Simulation summary

* monoclinic O2 Zr1 (P2$_{1}$/m, monoclinic), temperature: 600: r2SCAN share of the heat-carrying phonons' scattering that is by four-phonon collisions at 600 K by the Boltzmann equation in r2SCAN 8 %, free path beyond which half of the heat is carried at 600 K by the Boltzmann equation in r2SCAN 14.0 nm